With DFT (PBEsol), we obtain for a sheet of Sn3SO6 (on the lattice of Pb3SO6) a hole effective mass mh* harmonically averaged over directions of 1.056 m0.

Calculations on ordered Ba0.5Sr0.5HfO3 (space group P4/mmm) (+2% equibiaxial strain in (100)) with DFT (PBEsol) (remark: doubtful) yield a hole effective mass mh* harmonically averaged over directions of 1.224 m0 and an elastic strain energy of 12.75 meV atom⁻¹.

Calculations on SiGeS4 (space group P21) with PBE+D3 yield a hole effective mass mh* harmonically averaged over directions of 1.600 m0.

With AM05, we obtain for NaBeAs (space group F-43m) a hole effective mass mh* harmonically averaged over directions of 0.217 m0 and a relative total energy (P63/mmc phase taken as zero) of 305.4 meV atom⁻¹.